{"formula": "MoWS2Te2", "sg": "Cm, monoclinic", "xc": "PBE+D3(BJ)", "remark": "without LO-TO splitting", "highest zone-center phonon [cm⁻¹]": 403}
{"formula": "intermetallic TiGaAl", "sg": "I41md, tetragonal", "case": "v_Ti^× center (next to 6 Al, 4 Ga and 2 Ti), 24-atom cell, from the pure elements", "xc": "MACE-MPA-0 (machine-learned potential)", "formation energy [eV]": 1.75}
{"formula": "lanthanum cadmium tin oxide (La2CdSnO6)", "sg": "P21/c, monoclinic", "case": "(001) face, 6.0 Å film", "xc": "DFT (PBE)", "ionization energy [eV]": 5.38}
{"formula": "strontium hafnium oxide (SrHfO3)", "sg": "Pnma, orthorhombic", "case": "(100) face, 11.6 Å film", "xc": "DFT (r2SCAN)", "surface energy [J/m²]": 1.45}
{"formula": "Zr3WS2Se6", "sg": "P3m1, trigonal", "xc": "rVV10", "lattice constant a [Å]": 3.597, "lattice constant c [Å]": 25.71}
{"formula": "intermetallic Ir3In", "sg": "Pm-3m, cubic", "case": "Zn_In center, 1 in 8", "xc": "BLYP", "density of states within about 0.4 eV of the Fermi level [states/eV per atom]": 0.993}
{"formula": "silver cadmium aluminum telluride (AgCd2AlTe4)", "sg": "Pmm2, orthorhombic", "case": "v_Te^× center (next to 2 Al and 2 Cd), 32-atom cell", "xc": "DFT (r2SCAN)", "mean outward shift of the defect site's first shell of neighbours [Å]": -0.134, "largest shift of a host atom [Å]": 0.967}
{"formula": "lanthanum yttrium scandium oxide (LaY2ScO6)", "sg": "R3, rhombohedral", "case": "Y_La^× center, 40-atom cell", "xc": "DFT (PBE)", "mean outward shift of the defect site's first shell of neighbours [Å]": -0.097, "largest shift of a host atom [Å]": 0.158}
{"formula": "Si2CGe", "sg": "Pmn21", "xc": "revPBE+D3(BJ)", "remark": "doubtful: it includes the strain energy of another functional's geometry", "formation energy [eV per atom]": 0.10}
{"formula": "intermetallic TaMo3", "sg": "R-3m, rhombohedral", "case": "v_Ta^× center, 32-atom cell, Ta-rich", "xc": "DFT (PBEsol)", "formation energy [eV]": 4.06}
{"formula": "Pt5S7Se3", "sg": "P3m1, trigonal", "case": "Fe_Pt center (site 1 of 5), 20% Fe", "xc": "MS2", "density of states within about 0.4 eV of the Fermi level [states/eV per atom]": 0.211, "spin polarisation near the Fermi level [%]": -29.49, "net spin moment of the cell [μB]": 1.325, "largest spin moment on one atom [μB]": 1.194}
{"formula": "magnesium zinc telluride (Mg3ZnTe4)", "sg": "P-43m, cubic", "xc": "DFT (r2SCAN)", "lattice constant a [Å]": 6.375}